With rev-vdW-DF2, we obtain for SiCl4 adsorbed on Si-terminated tetragonal WSi2(112) precovered with 8.0 Cl per nm² (1.24 nm² cell) (remark: the surface itself rearranges; the layer has a lower arrangement that the search missed; may include a further rebuilding of the surface) a Cl-Si bond length within the adsorbate of 2.04 Å.